formula; symmetry; functional; remark; energy relative to the composition-weighted average of Ca8N4Se and Sr8N4Se in their F-43m forms [meV atom⁻¹]
Ca5N4SeSr3; Cm; GGA-PBEsol; doubtful: the cell and its end members may not have kept one structure; -15.62